First-principles data

Formula & System & Theory & Remark & Result \\
\hline
short-circuited W(110)/Hf$_{0.5}$Zr$_{0.5}$O$_{2}$(001)/W(110) capacitor with a polar Pca2_1 film & 8 cation planes thick, ordered alloy, bcc W strained to fit the film, abrupt single-domain model, polarization counted from cubic fluorite, with Hf in place of all the outermost cations at its top interface, polarized away from the top interface, planes counted from the interface that the polarization points away from & r²SCAN+rVV10 & not checked against measurements & out-of-plane polar shift between the cation and anion sublattices at cation layer 2 0.29 angstrom; out-of-plane polar shift between the cation and anion sublattices at cation layer 3 0.31 angstrom; out-of-plane polar shift between the cation and anion sublattices at cation layer 4 0.31 angstrom; out-of-plane polar shift between the cation and anion sublattices at cation layer 5 0.31 angstrom; out-of-plane polar shift between the cation and anion sublattices at cation layer 6 0.32 angstrom; out-of-plane polar shift between the cation and anion sublattices at cation layer 7 0.32 angstrom \\
α-cristobalite SiO$_{2}$(101) at a single-silanol coverage of 4.9 groups/nm² & etch step (*NH)(*O)2SiF + HCl(g) → (*NH)(*O)SiClF + *OH (HCl breaking the Si-O back bond; NH in place of one of the site's O neighbours), 1.63 nm² slab model & transition-state theory on HSE06-D3(BJ)//r²SCAN+rVV10 with a ωB97M-V cluster correction & r2SCAN+rVV10 missed its lab check on barriers & log10 of the reaction rate per free site in s⁻¹ from the gas phase at 1 Torr and 25 °C -19.9; log10 of the reaction rate per free site in s⁻¹ from the gas phase at 1 Torr and 250 °C -10.4; log10 of the reaction rate per free site in s⁻¹ from the gas phase at 1 Torr and 600 °C -5.2; log₁₀ of the surface reaction rate constant k (s⁻¹) from the adsorbed state at 25 °C -15.3; log₁₀ of the surface reaction rate constant k (s⁻¹) from the adsorbed state at 250 °C -3.5; log₁₀ of the surface reaction rate constant k (s⁻¹) from the adsorbed state at 600 °C 2.7 \\
SiCl$_{4}$* dissociation to SiCl$_{3}$* + Cl* over Si-precovered, Si-terminated Mo$_{3}$Si(110) (5.9 adatoms/nm²) & lateral cell area: 1.35 nm² & RPBE//rev-vdW-DF2 & not checked against measurements & surface reaction energy ΔE, each adsorbate in its own cell 0.51 eV \\
Si$_{0.5}$Ge$_{0.5}$(100)-(2×1):Cl surface with one Cl bonded to each dimer atom & one impact of a neutral 25 eV Ne atom, incidence normal to the surface, impact site 0.1 Å from the uppermost Si atom, passing 0.64 Å from Cl sitting 1.9 Å above the top and 0.10 Å from Si sitting at the top, target at 0 K, taken at the strongest force on the projectile & RPBE on r²SCAN geometries & not checked against measurements; one trajectory, not a mean & potential energy relative to the slab at rest and the projectile at infinity 13.49 eV \\
uncovered (110) face of molybdenum & N atom (bonded to H, and to 3 Mo of the surface) of intact adsorbed NH, adsorption density 0.89 nm⁻² & r²SCAN on r²SCAN+rVV10 geometries & - & Bader effective charge of nitrogen in the ground state -1.43 e; QTAIM charge of N in the presence of the core hole, including the hole's charge -1.33 e; adsorbate's uptake of Bader electrons in response to core ionisation (overstates the charge transfer) 0.70 \\
hexagonal GaN & Fe$_{Ga}$-Mg$_{Ga}$, charge -1, spin 5/2, about Cs symmetry, nucleus: Fe with 4 N at 1.92 to 1.98 Å, part of the defect and with the most spin & DD-PBE0 on HSE06 geometries & transition-metal guests' couplings missed their lab check; the orbital term is left out, and may be large & isotropic hyperfine constant a of iron-57 -14.5 MHz; anisotropic ⁵⁷Fe hyperfine coupling constant b (A∥ = a + 2b) -0.15 MHz \\
oxidation of the silicon model compound SiH(SiH$_{3}$)(OH)–H at the Si–H bond with HO$_{2}$⁻ in water & 3 more waters included explicitly, 1 mol dm⁻³ etchant, oxidation proceeds stepwise & ωB97M-V/C-PCM//B3LYP-D4 & this method missed its lab check; the change with temperature is unreliable; probably too high, as this functional overestimates saddles with a long O-O bond & log10 of the pseudo-first-order Eyring rate constant per bond in s⁻¹ at 80 °C and 1 mol/L etchant 3.9 \\
a-In-Zn-O (cation ratio In:Zn = 2:1) & O atom (bonded to 1 In and 3 Zn; to 2 In and 3 Zn without the defect; 2.81 Å from the defect) at an O vacancy (charge +2; the missing O was bonded to 1 In and 3 Zn; nearest metals Zn at 1.8 Å, Zn at 2.0 Å, In at 2.7 Å, Zn at 2.7 Å and In at 3.3 Å) & HSE06 on r²SCAN geometries & such values missed their lab check; a learned potential made the glass & oxygen-17 quadrupolar coupling C_Q 2.41 MHz \\
a-In-Ga-O (cation ratio In:Ga = 1:1) & O atom (bonded to 2 In and 1 Ga; 2.95 Å from the defect) at an O vacancy holding one H (charge +1; as H on metal; the missing O was bonded to 3 Ga; nearest metals Ga at 1.7 Å, Ga at 2.0 Å, Ga at 2.3 Å, Ga at 3.3 Å and In at 3.5 Å) & LAK on r²SCAN geometries & such values missed their lab check; a learned potential made the glass & oxygen-17 quadrupolar coupling C_Q 6.22 MHz \\
CHCCH(O)CHCCH* + O* → CHCCHCH(O)CC* + OH* step on the (100) surface of Rh & - & harmonic transition-state theory on RPBE//rev-vdW-DF2 & - & log10 of the forward rate constant in s⁻¹ at 200 °C, per site at unit coverages -2.1; log10 of the forward rate constant in s⁻¹ at 300 °C, per site at unit coverages 0.4; log10 of the forward rate constant in s⁻¹ at 400 °C, per site at unit coverages 2.2; log10(k$_{rev}$/s⁻¹) at 300 °C, per site at unit coverages 1.6 \\
ZrSSe on ZrSe$_{2}$ with the S plane at the interface (S-Zr-Se upward), midway between AbC AbC and AbC BcA stacking & anion positions in capital letters, lowest plane first, strained to remove the lattice mismatch & HSE06-D3(BJ) on r²SCAN+rVV10 geometries & not checked against measurements & electrostatic potential difference (vacuum above minus vacuum below) -75.1 mV \\
a-InGaZnO (In:Ga:Zn = 2:1:1) & O atom (bonded to 4 In; 2.72 Å from the defect) at interstitial H (charge +1; as a hydroxyl; nearest metals In at 2.5 Å, In at 2.5 Å, Ga at 2.5 Å, Ga at 2.5 Å and In at 2.9 Å) & HSE06 on r²SCAN geometries & such values missed their lab check; a learned potential made the glass & oxygen-17 quadrupolar coupling C_Q 1.45 MHz \\